1. hexagonal Sn4Co7 (P-6m2): DFT (r2SCAN) (remark: doubtful: it includes the strain energy of another functional's geometry) formation energy from the elements 0.22 eV/atom
2. trigonal NiZn2O3 (P-3m1): DFT-PBE formation energy from the elements -1.03 eV/atom
3. tetragonal Ni9Pt2Fe (P4/mmm): DFT (LDA) (remark: doubtful: it includes the strain energy of another functional's geometry) formation energy from the elements -0.01 eV/atom
4. hexagonal WTaTe4 (P-6m2): rVV10 formation energy from the elements -0.10 eV/atom
5. cubic Al4AsP3 (P-43m): PET-OMat-S (machine-learned potential) formation energy from the elements -0.59 eV/atom
6. rhombohedral NbSSe (R3m): optB88-vdW formation energy from the elements -1.07 eV/atom
7. hexagonal NbTi6Sc (P-6m2): r²SCAN+rVV10 (remark: doubtful: it includes the strain energy of another functional's geometry) formation energy from the elements 0.06 eV/atom
8. trigonal Bi2Li5Na (P3m1): DFT (LDA) formation energy from the elements -0.54 eV/atom
9. orthorhombic SnGeO4 (Pmmm): DFT-PBEsol (remark: doubtful: it includes the strain energy of another functional's geometry) formation energy from the elements -1.68 eV/atom
10. orthorhombic SnHf2Ca2Cl5 (Immm): PET-OMat-S (machine-learned potential) formation energy from the elements -1.45 eV/atom
11. Fe3RuPtNi (P4mm): DFT-PBEsol (remark: not the ground state) formation energy from the elements 0.09 eV/atom
12. trigonal Sn2ZrBa3O9 (P-3m1): SevenNet-0+D3(BJ) (machine-learned potential) formation energy from the elements -2.71 eV/atom
13. monoclinic TaSbO5 (P2/m): MACE-MPA-0 (machine-learned potential) formation energy from the elements -2.20 eV/atom
14. orthorhombic SnCuAg2 (Pmm2): DFT-PBE (remark: doubtful: it includes the strain energy of another functional's geometry) formation energy from the elements 0.06 eV/atom
15. CaPbSn2O6 (Amm2): MACE-MPA-0 (machine-learned potential) formation energy from the elements -1.90 eV/atom
16. hexagonal SnCdO2 (P-6m2): DFT (LDA) (remark: doubtful: it includes the strain energy of another functional's geometry) formation energy from the elements -1.25 eV/atom